When BeSe (P42/mnm) is calculated with RS-DDH, the calculated bandgap is 4.0 eV. When BeSe (F-43m) is measured, the band gap is 4.2 eV.